DFT results

crystal & space group & system & theory & remark & result \\
\hline
tetragonal Fe2AgGa3 & P4/mmm, no. 123 & - & PBEsol+DMFT & - & largest local d moment surviving at long times in the paramagnet 0.557 μ_B; maximum short-time (τ = 0) d-shell moment 1.774 μ_B; m*/m_band 1.668 \\
monoclinic lithium hydroselenide & Cc, no. 9 & - & WC & - & average volume per atom 17.7 Å3/atom \\
triclinic Cd2SiGeP3Bi & P1, no. 1 & - & hybrid DFT (HSE06) & - & calculated band gap E_g 1.04 eV \\
tetragonal Zr2CrAg & P4/mmm, no. 123 & +1% biaxial strain parallel to (001) & rSCAN & - & density of states within about 0.2 eV of the Fermi energy 0.954 states/eV per atom; Fermi-surface average of v_F 3.176 10⁵ m/s \\
CaRuFeGe2 & I-4m2 & - & PET-OMat-S (machine-learned potential) & - & Hill-averaged shear modulus G_H 39.94 GPa; VRH Young's modulus 104.9 GPa; stiffness matrix element C11 140.9 GPa; stiffness matrix element C12 55.46 GPa; stiffness matrix element C13 82.58 GPa; stiffness matrix element C33 121.5 GPa \\
rhombohedral Ir3Te2 & R32, no. 155 & - & DFT (PBEsol) & - & lowest optical phonon frequency at Γ (imaginary shown as negative) 84.37 cm^-1 \\
rhombohedral ordered Mg0.375Cd0.625S & R3m, no. 160 & - & DFT (PBEsol) & - & effective mass of electrons 0.17 m₀ \\
tetragonal Pb2CaNSb & P4/mmm, no. 123 & - & SCAN & - & density of states within about 0.2 eV of the Fermi energy 0.386 states/eV per atom \\
rhombohedral Cs3K2AuBi2 & R-3m, no. 166 & [0001]–[11-20] shear strain: +1.8% & hybrid DFT (HSE06) & - & calculated band gap E_g 0.97 eV \\
monoclinic Ca5Cd2 & C2/c, no. 15 & - & DFT-LDA & - & density of states within about 0.4 eV of the Fermi energy 0.966 states/eV per atom \\
orthorhombic BaZnPbGa2 & Imm2, no. 44 & - & DFT (PBEsol) & without LO-TO splitting & highest optical phonon frequency at Γ 197 cm^-1 \\
monoclinic Mo3Te2S2 & C2/m, no. 12 & - & DFT (r2SCAN) & - & density of states within about 0.2 eV of the Fermi energy 0.604 states/eV per atom \\